DFT results

optB88-vdW//r2SCAN+rVV10 predicts that the reaction [C7H8N]* + MoO2Cl2 → Cl* + [C7H8N]MoO2Cl at a full inhibitor layer of p-toluidine (bound by toluidine → C7H8N* + ½ H2; 5.6 per nm²), less one molecule per cell, on clean TiN (100) facet (surface cell area 1.78 nm²) (remark: not checked against measurements; from a constrained structure, not a true saddle; the top may be a constrained point on the way into the layer) has an energy of the transition state with respect to the separated reactants of 1.39 eV.
rev-vdW-DF2//r2SCAN+rVV10 predicts that the reaction Mo(MeCp)(CO)2(NO) → Mo(MeCp)(CO)(NO)* + CO (Mo(MeCp)(CO)2(NO) = dicarbonyl(methylcyclopentadienyl)(nitrosyl)molybdenum) at a full inhibitor layer of acetic acid (bound by AcOH + OH* → C2H3O2* + H2O; 3.4 per nm²), less one molecule per cell, on amorphous SiO₂ with 4.1 OH per 100 Å² of surface (surface cell area 1.45 nm²) (remark: not checked against measurements; one patch of a glass that a learned potential made; the slab has a lower form) has a reaction energy from the separated reactants to the adsorbed products of 1.15 eV and a ΔE_rxn (separated reactants → separated products) of 1.25 eV.
transition-state theory on optB88-vdW//r2SCAN+rVV10 gives bis(ethylcyclopentadienyl)ruthenium adsorbed on a full inhibitor layer of butanethiol (bound by BuSH → C4H9S* + ½ H2; 6.1 per nm²), less one molecule per cell, on bare tungsten(110) (surface cell area 1.48 nm²) (remark: not checked against measurements; the reference layer relaxed to a lower form; with estimated vibrations) a log10 of the rate constant for non-dissociative desorption in s⁻¹ at 150 °C of 10.1, a log10 of the rate constant for non-dissociative desorption in s⁻¹ at 250 °C of 11.7 and a log10 of the rate constant for non-dissociative desorption in s⁻¹ at 350 °C of 12.7.
optB88-vdW//r2SCAN+rVV10 gives the reaction Ru(tmm)(CO)3 → Ru(tmm)(CO)2* + CO (Ru(tmm)(CO)3 = tricarbonyl(trimethylenemethane)ruthenium) at a full inhibitor layer of ethanol (bound by EtOH + OH* → C2H5O* + H2O; 3.4 per nm²) on a-MoO₃ with 4.1 OH/nm² (Mo native oxide model) (surface cell area 1.46 nm²) (remark: not checked against measurements; from a constrained structure, not a true saddle; one patch of a glass that a learned potential made) an energy of the transition state with respect to the separated reactants of 0.79 eV, an activation barrier from the adsorbed state of 1.73 eV and an inhibitor-induced shift in transition-state energy (inhibited minus uninhibited surface, each at its best site) of 0.30 eV.
optB88-vdW//r2SCAN+rVV10 gives the reaction [C4H9S]* + MoO2Cl2 → Cl* + [C4H9S]MoO2Cl* at a full inhibitor layer of butanethiol (bound by BuSH + OH* → C4H9S* + H2O; 3.8 per nm²), less one molecule per cell, on surface-hydroxylated (1̄11)-oriented monoclinic HfO₂ carrying 2.3 terminally bound and 2.3 bridged OH per nm² (surface cell area 1.31 nm²) (remark: not checked against measurements; in the adsorbed product the ligand only bridges to the surface) a reaction energy from the separated reactants to the adsorbed products of -1.71 eV.
transition-state theory on optB88-vdW//r2SCAN+rVV10 gives the reaction [C4H9O3Si]H* + RuO4 → [C4H9O3Si]RuO3(OH)* at a full inhibitor layer of butyltrihydroxysilane (bound by Si(nBu)(OH)3 → SiC4H11O3* + ½ H2; 5.1 per nm²), less one molecule per cell, on bare ruthenium(0001) (supercell area 1.57 nm², p_gas = 10 Pa) (remark: not checked against measurements; from a constrained structure, not a true saddle; other bonds change too; the reference layer relaxed to a lower form; the top may be a constrained point on the way into the layer; with estimated vibrations) a log10(k_−1/s⁻¹) for the reverse step at 250 °C of -4.8.
optB88-vdW//r2SCAN+rVV10 predicts that the reaction MoCl5 → MoCl4* + Cl* at a full inhibitor layer of benzenethiol (bound by PhSH → C6H5S* + ½ H2; 2.0 per nm²), less one molecule per cell, on bare Mo(110) (1.54 nm² cell) (remark: not checked against measurements) has an energy of the transition state with respect to the separated reactants of -6.36 eV and a reaction energy from the separated reactants to the adsorbed products of -6.52 eV.
HSE06-D3(BJ)//r2SCAN+rVV10 predicts that the reaction Mo(NtBu)2(NMe2)* + H2 → MoH(NtBu)2* + HNMe2 on β-Si3N4(0001) with 6.0 OH and 6.0 NH per nm², carrying the product of O-H* + Mo(NtBu)2(NMe2)2 → O-Mo(NtBu)2(NMe2)* + HNMe2 (surface cell area 1.50 nm²) (remark: not checked against measurements; the precursor's own reaction is doubtful; the reference surface relaxed to a lower form; the slab has a lower form) has an energy of the transition state with respect to the separated reactants of 1.36 eV, a reaction energy from the separated reactants to the adsorbed products of -0.21 eV, a ΔE_rxn (separated reactants → separated products) of 0.79 eV and an energy required to desorb the gaseous product of 1.00 eV.
transition-state theory on r2SCAN+rVV10 predicts that the reaction Ru(C6H6)(chd) → C12H13Ru* + H* (by C-H scission; Ru(C6H6)(chd) = (benzene)(1,3-cyclohexadiene)ruthenium) on bare Cu(111) (0.88 nm² cell, gas at 10 Pa) (remark: this method missed its lab check on sticking probabilities) has a kB T² d ln k/dT for the reaction from the adsorbed state at 250 °C of 0.74 eV, a log₁₀ of the Arrhenius prefactor for the surface reaction starting from the adsorbed state, in s⁻¹, at 250 °C of 12.6, a log k (base 10, k in s⁻¹) for the surface reaction from the adsorbed state at 250 °C of 5.5, a log10(k_−1/s⁻¹) for the reverse step at 250 °C of 4.1 and a log10 of the probability of reaction per gas-surface collision at 250 °C of -3.3.